First-principles data

PBEsol ΔSCF on r²SCAN geometries gives the F_{C}–V_{Si} pair in 4H-silicon carbide (4H polytype, charge -3, on the Si site with 4 C at 1.88 to 1.89 Å and the C site with 4 Si at 1.88 to 1.90 Å, atom: Si with 1 F at 1.62 Å and 3 C at 1.83 to 1.88 Å, 1.6 Å from the defect) (remark: such values missed their lab check; the frozen core may make Si's shifts 10 to 20% too large) a Si 2p BE shift referenced to the same crystallographic site in the pristine host of -0.29 eV and a Si 2p binding energy minus its site-averaged value in the defect-free lattice of -0.31 eV. HSE06 ΔSCF gives a Si atom (bonded to 2 O at 1.61 to 1.62 Å and 2 Si at 2.30 to 2.33 Å; bonded to the added O; 1.1 Å into the Si from the interface) at interstitial O (charge 0; 0.7 Å into the Si from the interface) in a stack of SiO₂ layer on the (110) surface of silicon (remark: atoms' shifts narrowly missed their lab check; one small model of the interface; the frozen core made Si's shifts 12% too large in test molecules) a Si 2p chemical shift relative to the same atom in the absence of the defect of 0.46 eV. PBEsol ΔSCF on HSE06 geometries predicts that a Si atom (bonded to 3 O at 1.62 to 1.63 Å and 1 Si at 2.37 Å; 1.2 Å from the defect's centre; 5.2 Å into the amorphous SiO2 from the interface) at an O vacancy (charge 0; 5.7 Å into the amorphous SiO2 from the interface) in a stack of amorphous SiO2 on amorphous InGaZnO4 (model 2) (remark: atoms' shifts narrowly missed their lab check; one small model of the interface; the frozen core made Si's shifts 12% too large in test molecules) has a Si 2p core-electron binding energy shift (ΔCEBE), zeroed at the interior average of the amorphous SiO₂ film without the defect of -0.61 eV, an initial-state contribution to the Si 2p core-level shift relative to the mean line position inside defect-free amorphous SiO₂ of -0.22 eV and a Si 2p CLS, screening part (ref. mean line inside defect-free a-SiO₂) of -0.39 eV. HSE06 ΔSCF gives a Si atom (bonded to 1 H at 1.59 Å and 3 Si at 2.33 to 2.34 Å; bonded to the added H; 7.0 Å into the Si from the Si/SiO2 interface at the channel's upper face) at interstitial H (charge +1; 7.8 Å into the Si from the Si/SiO2 interface at the channel's lower face) in a stack of Hf0.5Zr0.5O2/SiO2 on Si(001) (remark: atoms' shifts narrowly missed their lab check; one small model of the interface; the frozen core made Si's shifts 12% too large in test molecules) a Si 2p core-level shift relative to the mean binding energy inside defect-free Si of 1.06 eV. r²SCAN ΔSCF on HSE06 geometries predicts that a Si atom (bonded to 4 O at 1.61 to 1.63 Å; 5.2 Å from the defect's centre; 1.4 Å into the amorphous SiO2 from the interface) at interstitial H (charge 0; spin moment 1 μB; 0.9 Å into the amorphous SiO2 from the interface) in a stack of Si₀.₇₅Ge₀.₂₅(001)/SiO₂ heterostructure with the Si₀.₇₅Ge₀.₂₅ epitaxially strained to Si (remark: atoms' shifts narrowly missed their lab check; one small model of the interface; the alloy is an ordered stand-in; the mean of any spin-split line; the frozen core made Si's shifts 12% too large in test molecules; includes this model's interface dipole) has a shift in the silicon 2p core-electron binding energy from its mean inside the pristine Si₀.₇₅Ge₀.₂₅ of 3.81 eV. HSE06 ΔSCF gives a Si atom (bonded to 4 O at 1.58 to 1.69 Å; 2.7 Å from the defect's centre; 1.0 Å into the amorphous SiO2 from the interface) at an O vacancy with added H (charge +1; 0.4 Å into the orthorhombic Hf0.5Zr0.5O2 from the interface) in a stack of orthorhombic Hf₀.₅Zr₀.₅O₂(100)/amorphous SiO₂ stack (remark: atoms' shifts narrowly missed their lab check; one small model of the interface; the alloy is an ordered stand-in; includes a wider rearrangement of the stack; the frozen core made Si's shifts 12% too large in test molecules) a Si 2p chemical shift relative to the same atom in the absence of the defect of 0.57 eV. HSE06 ΔSCF gives a Si atom (bonded to 2 Si at 2.36 to 2.37 Å and 1 Ge at 2.56 Å; 2.0 Å from the defect's centre; 0.8 Å into the Si from the interface) at a Ge vacancy (charge 0; 0.7 Å into the Si0.5Ge0.5 from the interface) in a stack of coherent Si₀.₅Ge₀.₅/Si(001) heterostructure with Si₀.₅Ge₀.₅ strained to the substrate (remark: atoms' shifts narrowly missed their lab check; one small model of the interface; includes a wider rearrangement of the stack; atoms move off their sites; the frozen core made Si's shifts 12% too large in test molecules; includes this model's interface dipole) a shift in the silicon 2p core-electron binding energy from its mean inside the pristine Si₀.₅Ge₀.₅ of 0.08 eV. HSE06 ΔSCF gives a Si atom (bonded to 1 H at 1.49 Å and 3 Si at 2.29 to 2.34 Å; bonded to the added H; 0.9 Å into the Si from the interface) at interstitial H (charge -1; 1.0 Å into the Si from the interface) in a stack of Si₄O₅N₂ layer on the (001) surface of silicon (remark: atoms' shifts narrowly missed their lab check; one small model of the interface; a bond of the stack has broken; the frozen core made Si's shifts 12% too large in test molecules) a Si 2p core-level shift relative to the mean binding energy inside defect-free Si of -0.65 eV. HSE06 ΔSCF predicts that a Si atom (bonded to 1 O at 1.68 Å, 1 N at 1.70 Å, 1 Si at 2.31 Å and 1 Ge at 2.33 Å; bonded to the added N; 0.7 Å into the Si0.75Ge0.25 from the Si0.75Ge0.25/SiO2 interface at the channel's upper face) at a Si dangling bond (backed by one Ge, one O and one Si) with added NH2 (charge 0; 0.3 Å into the amorphous SiO2 from the Si0.75Ge0.25/SiO2 interface at the channel's upper face) in a stack of HfO2/SiO2 on Si0.75Ge0.25(001) strained to Si (remark: atoms' shifts narrowly missed their lab check; one small model of the interface; the alloy is an ordered stand-in; the frozen core made Si's shifts 12% too large in test molecules) has a Si 2p chemical shift relative to the same atom in the absence of the defect of 0.15 eV. HSE06 ΔSCF predicts that a Si atom (bonded to 1 H at 1.43 Å and 3 O at 1.61 to 1.63 Å; bonded to the added H; 1.5 Å into the amorphous SiO2 from the interface) at interstitial H (charge -1; 2.4 Å into the amorphous SiO2 from the interface) in a stack of nitrided 4H-SiC(112̄0)/SiO₂ stack (remark: atoms' shifts narrowly missed their lab check; one small model of the interface; the frozen core made Si's shifts 12% too large in test molecules; includes this model's interface dipole) has a ΔEB(Si 2p) relative to the mean EB inside the 4H-SiC without the defect of 1.33 eV. PBEsol ΔSCF on HSE06 geometries predicts that a Si atom (bonded to 3 O at 1.58 to 1.79 Å and 1 N at 1.74 Å; 1.9 Å from the defect's centre; 1.0 Å into the amorphous SiO2 from the interface at the N face (000-1) of GaN) at an O vacancy (charge +2; 2.7 Å into the amorphous SiO2 from the interface at the N face (000-1) of GaN) in a stack of slab of GaN with SiO₂-covered polar faces (remark: atoms' shifts narrowly missed their lab check; one small model of the interface; the frozen core made Si's shifts 12% too large in test molecules) has a Si 2p chemical shift relative to the same atom in the absence of the defect of 1.57 eV, an initial-state contribution to the Si 2p core-level shift relative to the same atom without the defect of 1.62 eV and a final-state relaxation contribution to the Si 2p BE shift vs. the same atom with no defect of -0.05 eV. HSE06 ΔSCF predicts that a Si atom (bonded to 1 O at 1.64 Å and 3 N at 1.71 to 1.77 Å; 3.1 Å from the defect's centre; 1.7 Å into the amorphous Si3N4 from the interface) at an N dangling bond (backed by two Si) with Se in place of the N (charge +1; spin moment 1 μB; 4.2 Å into the amorphous Si3N4 from the interface) in a stack of SiO₂ on the Si₃N₄ substrate (remark: atoms' shifts narrowly missed their lab check; one small model of the interface; the mean of any spin-split line; the frozen core made Si's shifts 12% too large in test molecules) has a Si 2p core-electron binding energy shift (ΔCEBE), zeroed at the interior average of the amorphous Si₃N₄ film without the defect of 0.88 eV.